DFT results

scandium aluminum gallium arsenide ScAl6GaAs8 (space group P3m1)
functional: WC
remark: doubtful: it includes the strain energy of another functional's geometry
energy of formation: -0.49 eV/atom

HfTi2PdNi3As4 (space group Pm)
functional: LAK
remark: doubtful: it includes the strain energy of another functional's geometry
energy of formation: -0.67 eV/atom